r2SCAN+D3(BJ)-ATM predicts that ordered HgS0.25Te0.75 (#25) has a formation enthalpy of -0.18 eV atom⁻¹. DFT-LDA predicts that Ba2LaS3 (P-3m1) has a cell volume per atom of 28.1 Å³/atom.